cubic intermetallic GdPb3 [Pm-3m] by r2SCAN → states at the Fermi level 0.70 per eV per atom
monoclinic Sr4Pd4Si3 (strontium palladium silicide) [C2/c] by r2SCAN → states at the Fermi level 0.40 per eV per atom